compound	space group	method	theoretical electronic band gap [eV]
strontium gadolinium tantalum oxide Sr2GdTaO6	No. 12	HSE	5.11
Tl6ICl5	No. 12	HSE	2.78